First-principles data

Ni at an interstitial site in glassy InGaZnO4 (average over sites) was studied in DFT (r2SCAN) (remark: the same calculation in HSE06 failed its lab check; a learned potential made the glass), where its (3+/2+) thermodynamic transition level above the valence band edge equals 0.28 eV, its (2+/+) thermodynamic transition level above the valence band edge equals 1.66 eV and its (+/0) thermodynamic transition level above the valence band edge equals 2.21 eV.
Within DFT (r2SCAN), Au at an interstitial site in glassy TiO2 (average over sites) (remark: the same calculation in HSE06 failed its lab check; a learned potential made the glass) is found to have a (3+/2+) thermodynamic transition level above the valence band edge of 1.38 eV, a (2+/+) thermodynamic transition level above the valence band edge of 1.04 eV, a (+/0) thermodynamic transition level above the valence band edge of 2.83 eV, an acceptor ionization energy (0/−) of 2.78 eV, a (3+/+) thermodynamic transition level above the valence band edge of 1.21 eV and a (+/−) thermodynamic transition level above the valence band edge of 2.80 eV.
Within hybrid DFT (HSE06), Hf-site La in glassy HfO2 (average over sites) (remark: this method failed its lab check; a learned potential made the glass; the carrier often lies away from the defect) is found to have an acceptor ionization energy (0/−) of 1.10 eV and a (0/−) thermodynamic transition level below the conduction band edge of 4.52 eV.